Task: estimate the DFT-PBEsol result for CoNi [P4/nmm, no. 129].
Answer: density of states within about 0.2 eV of the Fermi level 1.141 states/eV per atom, mean Fermi velocity 2.921 10⁵ m/s, spin polarisation near the Fermi level -71.63 % and largest spin moment on one atom 1.646 μB
In experiments on CoNi (Fm-3m), the ordered moment is 1.8 μB (for Co, neutron diffraction).